Simulation summary

formula	symmetry	system	functional	remark	result
h-BN	P63/mmc	Co substituting for B, 1 in 24	optB86b-vdW+U	-	total magnetization of the cell 2 μB; max. atomic spin moment ms 1.998 μB
Al2Ta3C	P4132	O_C, 1 in 4	r2SCAN meta-GGA	-	energy of substitution -2.01 eV
AlGaAs2	P-3m1	Zn_Ga, 1 in 9	optPBE-vdW	doubtful	density of states within about 0.4 eV of the Fermi energy 0.392 states/eV per atom
KCu2BiCl6	R-3	neutral Bi vacancy, 40-atom cell, from the pure elements	r2SCAN+D4	doubtful: it includes the strain energy of another functional's geometry	formation energy 1.74 eV
Pt9Fe2Cr	P4/mmm	Cr_Fe (q = 0), 48-atom cell, from the pure elements	GGA-PBEsol	not the ground state	formation energy -0.18 eV
FeCo2B	-	(010) film, about 10 Å thick, with Mn for the outermost Co	GGA-PBEsol	-	density of states within about 0.2 eV of the Fermi energy 0.937 states/eV per atom; spin polarisation in the vicinity of the Fermi level -46.81 %; max. atomic spin moment ms 3.209 μB
CrNa3H6	R-3	Zn_Cr, 1 in 7	DD-RSH-CAM	-	calculated widest band gap in the vicinity of the Fermi level 2.619 eV; calculated energy of the lowest unoccupied state relative to the highest occupied state 2.182 eV; total magnetization of the cell 19 μB; max. atomic spin moment ms 3.150 μB
Al4CoY2Ge2	I4/mmm	(0 0 1)-oriented surface, 9.7 Å film	r2SCAN meta-GGA	-	density of states within about 0.2 eV of the Fermi energy 0.606 states/eV per atom
BaFeCoP2	I-4m2	-	HSE06 hybrid DFT	-	calculated VBM–CBM gap 0.00 eV
Pd4ScBa2Sb3	P-4m2	Bi_Sb (5-fold site), 6.67% Bi	r2SCAN meta-GGA	-	length of lattice vector a 4.673 angstrom; lattice constant c 11.13 angstrom; average distance from the impurity site to the 5 nearest atoms 2.885 angstrom; volume change per atom 0.519 %
Nb2TaSiC4	P3m1	Ta_Si (q = 0), 32-atom cell	r2SCAN meta-GGA	-	density of states within about 0.4 eV of the Fermi energy 0.372 states/eV per atom
Ni5As	C2/m	-	N12	-	density of states within about 0.4 eV of the Fermi energy 1.267 states/eV per atom
LaAs2	P21/c	(0 0 1)-oriented surface, 10.2 Å film	r2SCAN meta-GGA	-	EA 3.20 eV
InSiTe3	P-31m	Ru_Si, 1 in 6	r2SCAN meta-GGA	-	calculated widest band gap in the vicinity of the Fermi level 0.309 eV; calculated energy of the lowest unoccupied state relative to the highest occupied state 0.309 eV
TiCu3	Pmmn	(100) surface, 8.5 Å film	r2SCAN+D3(BJ)	-	calculated VBM–CBM gap 0.00 eV
Sn2S3	-	P_S (2-fold site) in a sheet, 1 in 18	GGA-PBEsol	doubtful	WF 5.09 eV